DFT results

We ran HSE on RuO2F [C2/c] and found that its theoretical direct band gap is 1.16 eV, its mass per unit volume is 5.25 g/cm^3 and its decomposition energy ΔE_d (compound minus competing phases) is 171 meV per atom. When the manganese molybdenum oxide Mn₂MoO₆ [P2/c] is calculated with r2SCAN+U, the theoretical direct band gap is 1.34 eV. When Cu5MgO8 [P-1] is calculated with r²SCAN, the theoretical direct band gap is 0.26 eV. We ran HSE on the lithium lead sulfide Li₂Pb₂S₃ [C2/m] and found that its theoretical direct band gap is 1.86 eV, its mass per unit volume is 5.36 g/cm^3 and its decomposition energy ΔE_d (compound minus competing phases) is 24 meV per atom. When the sodium rhodium tin oxide Na₂RhSnO₆ [P2₁/c] is calculated with HSE, the theoretical direct band gap is 1.22 eV. We ran HSEsol on ZnCs₂Sb₂Te₅ [Pnma] and found that its theoretical direct band gap is 1.34 eV, its mass per unit volume is 5.41 g/cm^3 and its decomposition energy ΔE_d (compound minus competing phases) is -6 meV per atom. When the sodium copper fluoride Na₂Cu₂F₇ [Imma] is calculated with r2SCAN+U, the theoretical direct band gap is 0.99 eV. We ran HSE on NiTaO4 [I41md] and found that its theoretical direct band gap is 2.38 eV, its mass per unit volume is 7.88 g/cm^3 and its decomposition energy ΔE_d (compound minus competing phases) is 134 meV per atom.